We ran DFT-r2SCAN on tetragonal Ba<sub>2</sub>MgZn<sub>4</sub>Ge<sub>3</sub> (P-4m2, no. 115) and found that its ⟨V<sub>Bader</sub>⟩(Ba) is 26.0 Å^3, its ⟨V<sub>Bader</sub>⟩(Mg) is 8.8 Å^3, its ⟨V<sub>Bader</sub>⟩(Zn) is 20.3 Å^3 and its ⟨V<sub>Bader</sub>⟩(Ge) is 26.6 Å^3.

When triclinic C<sub>13</sub>H<sub>17</sub>N<sub>3</sub>OS (P-1, no. 2) is calculated with r²SCAN+rVV10, the ⟨V<sub>Bader</sub>⟩(C) is 9.0 Å^3, the ⟨V<sub>Bader</sub>⟩(H) is 6.6 Å^3, the ⟨V<sub>Bader</sub>⟩(O) is 13.7 Å^3, the ⟨V<sub>Bader</sub>⟩(N) is 12.4 Å^3 and the ⟨V<sub>Bader</sub>⟩(S) is 25.9 Å^3.

When monoclinic RbNpTiO<sub>5</sub> (C2/c, no. 15) is calculated with r²SCAN+U, the ⟨V<sub>Bader</sub>⟩(Rb) is 24.9 Å^3, the ⟨V<sub>Bader</sub>⟩(Np) is 15.4 Å^3, the ⟨V<sub>Bader</sub>⟩(Ti) is 8.6 Å^3 and the ⟨V<sub>Bader</sub>⟩(O) is 17.3 Å^3.

We ran DFT-r2SCAN on IrBiP (P21/c) and found that its ⟨V<sub>Bader</sub>⟩(Ir) is 19.3 Å^3, its ⟨V<sub>Bader</sub>⟩(Bi) is 23.4 Å^3 and its ⟨V<sub>Bader</sub>⟩(P) is 17.0 Å^3.

We ran DFT-r2SCAN on tetragonal YbPd<sub>2</sub>Si<sub>2</sub> (I4/mmm, no. 139) and found that its ⟨V<sub>Bader</sub>⟩(Yb) is 15.4 Å^3, its ⟨V<sub>Bader</sub>⟩(Pd) is 19.0 Å^3 and its ⟨V<sub>Bader</sub>⟩(Si) is 15.7 Å^3.

We ran DFT-r2SCAN on tetragonal CuScTeO<sub>6</sub> (P4<sub>2</sub>nm, no. 102) and found that its ⟨V<sub>Bader</sub>⟩(Cu) is 7.9 Å^3, its ⟨V<sub>Bader</sub>⟩(Sc) is 8.2 Å^3, its ⟨V<sub>Bader</sub>⟩(Te) is 8.5 Å^3 and its ⟨V<sub>Bader</sub>⟩(O) is 12.5 Å^3.

We ran DFT-r2SCAN on orthorhombic Ca<sub>2</sub>Ga<sub>3</sub>Ge (Pmm2, no. 25) and found that its ⟨V<sub>Bader</sub>⟩(Ca) is 15.1 Å^3, its ⟨V<sub>Bader</sub>⟩(Ga) is 25.4 Å^3 and its ⟨V<sub>Bader</sub>⟩(Ge) is 29.4 Å^3.

We ran r²SCAN+rVV10 on Ba2MgSnSe5 (Cmc21) and found that its ⟨V<sub>Bader</sub>⟩(Ba) is 26.8 Å^3, its ⟨V<sub>Bader</sub>⟩(Mg) is 6.8 Å^3, its ⟨V<sub>Bader</sub>⟩(Sn) is 20.7 Å^3 and its ⟨V<sub>Bader</sub>⟩(Se) is 36.4 Å^3.

When orthorhombic Ho<sub>2</sub>Nb<sub>3</sub>Ge<sub>4</sub> (Pnma, no. 62) is calculated with DFT-r2SCAN, the ⟨V<sub>Bader</sub>⟩(Ho) is 16.0 Å^3, the ⟨V<sub>Bader</sub>⟩(Nb) is 16.5 Å^3 and the ⟨V<sub>Bader</sub>⟩(Ge) is 21.6 Å^3.

When tetragonal SrRh<sub>2</sub>SnSb (P4/nmm, no. 129) is calculated with DFT-r2SCAN, the ⟨V<sub>Bader</sub>⟩(Sr) is 18.6 Å^3, the ⟨V<sub>Bader</sub>⟩(Rh) is 22.7 Å^3, the ⟨V<sub>Bader</sub>⟩(Sn) is 21.9 Å^3 and the ⟨V<sub>Bader</sub>⟩(Sb) is 24.1 Å^3.

When tetragonal HfPd<sub>5</sub>In<sub>4</sub> (P4/mmm, no. 123) is calculated with DFT-r2SCAN, the ⟨V<sub>Bader</sub>⟩(Hf) is 12.9 Å^3, the ⟨V<sub>Bader</sub>⟩(Pd) is 19.2 Å^3 and the ⟨V<sub>Bader</sub>⟩(In) is 17.0 Å^3.

When tetragonal La<sub>2</sub>WC<sub>2</sub> (P4<sub>2</sub>/mnm, no. 136) is calculated with DFT-r2SCAN, the ⟨V<sub>Bader</sub>⟩(La) is 22.3 Å^3, the ⟨V<sub>Bader</sub>⟩(W) is 18.0 Å^3 and the ⟨V<sub>Bader</sub>⟩(C) is 14.1 Å^3.

We ran DFT-r2SCAN on orthorhombic CrFeIr<sub>2</sub> (Pmmm, no. 47) and found that its ⟨V<sub>Bader</sub>⟩(Cr) is 9.3 Å^3, its ⟨V<sub>Bader</sub>⟩(Fe) is 9.7 Å^3 and its ⟨V<sub>Bader</sub>⟩(Ir) is 17.2 Å^3.

We ran r²SCAN+rVV10 on C6H12N10O3 (P-1) and found that its ⟨V<sub>Bader</sub>⟩(C) is 5.9 Å^3, its ⟨V<sub>Bader</sub>⟩(H) is 3.3 Å^3, its ⟨V<sub>Bader</sub>⟩(O) is 17.6 Å^3 and its ⟨V<sub>Bader</sub>⟩(N) is 14.9 Å^3.

When tetragonal CaSiAs<sub>2</sub> (I-42d, no. 122) is calculated with DFT-r2SCAN, the ⟨V<sub>Bader</sub>⟩(Ca) is 15.4 Å^3, the ⟨V<sub>Bader</sub>⟩(Si) is 12.3 Å^3 and the ⟨V<sub>Bader</sub>⟩(As) is 34.5 Å^3.

When monoclinic Y<sub>6</sub>Te<sub>2</sub>S (C2/m, no. 12) is calculated with r²SCAN+rVV10, the ⟨V<sub>Bader</sub>⟩(Y) is 23.4 Å^3, the ⟨V<sub>Bader</sub>⟩(Te) is 38.7 Å^3 and the ⟨V<sub>Bader</sub>⟩(S) is 26.6 Å^3.

We ran DFT-r2SCAN on rhombohedral RaSiH<sub>6</sub> (R-3m, no. 166) and found that its ⟨V<sub>Bader</sub>⟩(Ra) is 29.4 Å^3, its ⟨V<sub>Bader</sub>⟩(Si) is 4.6 Å^3 and its ⟨V<sub>Bader</sub>⟩(H) is 10.3 Å^3.

When orthorhombic Sc<sub>2</sub>Co<sub>2</sub>Ge (Immm, no. 71) is calculated with DFT-r2SCAN, the ⟨V<sub>Bader</sub>⟩(Sc) is 11.2 Å^3, the ⟨V<sub>Bader</sub>⟩(Co) is 17.7 Å^3 and the ⟨V<sub>Bader</sub>⟩(Ge) is 20.9 Å^3.

When triclinic C<sub>10</sub>H<sub>10</sub>F<sub>2</sub>O<sub>6</sub> (P-1, no. 2) is calculated with r²SCAN+rVV10, the ⟨V<sub>Bader</sub>⟩(C) is 7.3 Å^3, the ⟨V<sub>Bader</sub>⟩(H) is 5.7 Å^3, the ⟨V<sub>Bader</sub>⟩(O) is 15.1 Å^3 and the ⟨V<sub>Bader</sub>⟩(F) is 14.2 Å^3.

When tetragonal Ca<sub>2</sub>InGa<sub>3</sub>Al<sub>4</sub> (P-4m2, no. 115) is calculated with DFT-r2SCAN, the ⟨V<sub>Bader</sub>⟩(Ca) is 15.2 Å^3, the ⟨V<sub>Bader</sub>⟩(In) is 29.6 Å^3, the ⟨V<sub>Bader</sub>⟩(Ga) is 30.6 Å^3 and the ⟨V<sub>Bader</sub>⟩(Al) is 14.7 Å^3.

We ran DFT-r2SCAN on monoclinic Pb<sub>3</sub>GeO<sub>5</sub> (P2<sub>1</sub>, no. 4) and found that its ⟨V<sub>Bader</sub>⟩(Pb) is 24.0 Å^3, its ⟨V<sub>Bader</sub>⟩(Ge) is 8.2 Å^3 and its ⟨V<sub>Bader</sub>⟩(O) is 15.0 Å^3.

We ran DFT-r2SCAN on HoCd3 (Cmcm) and found that its ⟨V<sub>Bader</sub>⟩(Ho) is 18.4 Å^3 and its ⟨V<sub>Bader</sub>⟩(Cd) is 24.4 Å^3.

When trigonal SnSiSe<sub>3</sub> (P-31m, no. 162) is calculated with r²SCAN+rVV10, the ⟨V<sub>Bader</sub>⟩(Sn) is 20.6 Å^3, the ⟨V<sub>Bader</sub>⟩(Si) is 10.6 Å^3 and the ⟨V<sub>Bader</sub>⟩(Se) is 32.2 Å^3.

When AlSbSe4 (C2/m) is calculated with r²SCAN+rVV10, the ⟨V<sub>Bader</sub>⟩(Al) is 5.5 Å^3, the ⟨V<sub>Bader</sub>⟩(Sb) is 17.6 Å^3 and the ⟨V<sub>Bader</sub>⟩(Se) is 31.0 Å^3.